Computed values

| crystal | space group | method | calculated layer band gap [eV] |
|---|---|---|---|
| monoclinic NaVO2(IO3)2·H2O | P21 | DFT-HSE06 | 4.64 |